First-principles data

* amorphous InGaZnO4, O atom (bonded to 1 In, 1 Ga and 2 Zn; 3.23 Å from the defect) at an O vacancy (charge +2; the missing O was bonded to 2 In and 2 Zn; nearest metals Zn at 2.0 Å, In at 2.2 Å, In at 2.5 Å, Zn at 2.6 Å and Ga at 3.1 Å): r2SCAN (remark: not checked against measurements; a learned potential made the glass; includes a lasting rearrangement of the glass; without the cell's charged background, about 0.2 eV higher per unit of positive charge; with the core hole its sign may differ) ΔE$_{B}$(O 1s, initial state) with respect to the pristine-film O average 0.14 eV, initial-state O 1s core-level shift (CLS) from the same atom's binding energy in the pristine structure 0.13 eV